Computed values

| Compound | Space group | Case | Functional | Remark | Result |
|---|---|---|---|---|---|
| Ag2HgSiTe2Se2 | C2 | - | HSEsol | - | formation energy -0.26 eV per atom |
| Sr2Hf3O8 | C2/m | - | r²SCAN | - | density 7.07 g/cm³; energy above competing phases 69 meV/atom; cohesive energy 7.11 eV/atom |
| Mg3Ge2O5(OH)4 | P31m | - | r²SCAN | - | bulk modulus 57 GPa |
| Ga4SnSb2S | I-42m | - | r²SCAN+rVV10 | - | density 5.27 g/cm³; energy above competing phases 69 meV/atom; cohesive energy 3.26 eV/atom |
| ReAl | P4/nmm | - | the Boltzmann equation for a metal (r²SCAN, scaled by Ziman's formula, with PBEsol's spin-orbit correction) | - | phonon-limited resistivity at 77 K by Ziman's formula 5.78 μΩ cm |
| LiNbO3-type FeScO3 | - | - | r²SCAN+U, with HSE06's ε∞ | - | highest vibration at Γ, with the longitudinal shift 713 cm⁻¹ |
| HfTaN | P-3m1 | - | r²SCAN | - | bulk modulus 240 GPa |
| SrAg2GeTe4 | I222 | - | r²SCAN+rVV10 | - | magnetic moment 0.00 μB per atom |
| LaNb3O9 | C2/m | - | HSE | without LO-TO splitting | highest zone-center phonon 971 cm⁻¹ |
| Ca12MgAg5 | Immm | - | r²SCAN | - | calculated band gap 0.00 eV |
| Zn3Al2O6 | R3m | - | HSE | - | calculated band gap 3.50 eV |
| WSeCl3 | C2/m | (10-1) slab | r²SCAN | - | surface energy 0.05 J/m² |